Computed values

Q: What does r2SCAN on r2SCAN+rVV10 geometries give for a surface O atom (bonded to 3 Ti, and to Hf of the adsorbate; 0.1 Å above the adsorbate-free surface's top heavy atom) beside intact adsorbed HfCl4 on fully oxygen-covered TiN(111), with the O adatoms extending the N sublattice and a third of them carrying H (coverage 1.08 per nm²) (remark: an idealized termination)?
A: The Q_Bader of O (ground state) is -1.34 e and the Bader charge of O with the core hole (hole charge included) is -0.84 e.

Q: What does r2SCAN on r2SCAN+rVV10 geometries give for a surface O atom (bonded to 3 Hf, and to Hf of the adsorbate; 1.4 Å below the adsorbate-free surface's top heavy atom) beside the adsorbed product of the step O-H* + HfBr4 → O-HfBr3* + HBr on hydroxylated monoclinic HfO2(-111), with 2.3 terminal OH and 2.3 bridging OH per nm² (coverage 0.76 per nm²) (remark: the product may have lower forms)?
A: The Q_Bader of O (ground state) is -1.33 e and the Bader charge of O with the core hole (hole charge included) is -0.82 e.

Task: estimate the DFT-r2SCAN result for a F_i-Al_Zr pair in monoclinic ZrO2 (charge -2, on the O site with 3 Zr at 2.05 to 2.16 Å).
Answer: QTAIM charge of a single O atom 1.6 Å away from the defect centre -1.28 e, QTAIM charge of a single Zr atom 2.0 Å away from the defect centre 2.66 e, QTAIM charge of a single O atom 2.0 Å away from the defect centre -1.47 e, QTAIM charge of a single O atom 2.1 Å away from the defect centre -1.42 e, QTAIM charge of a single Zr atom 2.1 Å away from the defect centre 2.66 e and QTAIM charge of a single O atom 2.6 Å away from the defect centre -1.39 e

Task: estimate the DFT-r2SCAN result for a C_O-Al_Si pair in α-quartz SiO2 (charge +3).
Answer: QTAIM charge of a single O atom 1.1 Å away from the defect centre -1.03 e, QTAIM charge of a single O atom 2.0 Å away from the defect centre -1.61 e, QTAIM charge of a single O atom 2.1 Å away from the defect centre -1.61 e, QTAIM charge of a single Si atom 3.3 Å away from the defect centre 3.15 e, QTAIM charge of a single O atom 3.3 Å away from the defect centre -1.57 e and QTAIM charge of a single Si atom 3.4 Å away from the defect centre 3.19 e

Task: estimate the DFT-r2SCAN result for a V_O-Al_Ga pair in monoclinic ZnGaInO4 (space group P2/m) (Ga and Zn ordered in rows, charge +2, on the O site with 1 Ga at 1.94 Å and 3 In at 2.21 to 2.23 Å).
Answer: O Bader charge (mean of 2 atoms, 3.7 Å from defect centre) -1.26 e, QTAIM charge of a single O atom 3.8 Å away from the defect centre -1.28 e, Zn Bader charge (mean of 2 atoms, 4.0 Å from defect centre) 1.31 e and QTAIM charge of a single Ga atom 4.0 Å away from the defect centre 1.89 e

Q: What does DFT-r2SCAN give for an excess oxygen atom in a-Ru37Ta37N26 (in one cell, at the most stable site, with nearby atoms Ru 2.04, Ta 2.05, Ta 2.11, Ta 2.12 Å away) (remark: a learned potential made the glass)?
A: The AIM charge of O is -1.24 e, the approximate partial molar volume of oxygen (per atom) is 5.4 Å^3 and the maximum host-atom displacement d_max (found for ruthenium) is 0.65 Å.

Task: estimate the r2SCAN on r2SCAN+rVV10 geometries result for a surface O atom (bonded to H and 3 Mg, and to Mg of the adsorbate; 0.1 Å above the adsorbate-free surface's top heavy atom; one of 2 alike) beside the adsorbed product of the step O-H* + MgCp2 → O-Mg(C5H5)* + CpH on (111) facet of MgO, hydroxylated to 13.1 bridging OH per nm² (coverage 1.09 per nm²) (remark: the product may have lower forms).
Answer: Q_Bader of O (ground state) -1.47 e and Bader charge of O with the core hole (hole charge included) -0.96 e

Q: What does DFT-r2SCAN give for Te_O in c-In2O3 (charge 0)?
A: The O Bader charge (mean of 3 atoms, 3.2 Å from defect centre) is -1.29 e, the QTAIM charge of a single O atom 3.3 Å away from the defect centre is -1.28 e, the QTAIM charge of a single O atom 3.4 Å away from the defect centre is -1.28 e, the QTAIM charge of a single O atom 3.5 Å away from the defect centre is -1.29 e, the QTAIM charge of a single In atom 3.5 Å away from the defect centre is 1.93 e and the QTAIM charge of a single O atom 3.6 Å away from the defect centre is -1.28 e.